Computed values

[PBEsol+SOC] TbNiSb₂ in P4/nmm, no. 129: calculated band-gap energy = 0.00 eV
[optB86b-vdW] Pd₂AsTe in P6̄m2, no. 187 (remark: doubtful): average vF = 5.832 10⁵ m/s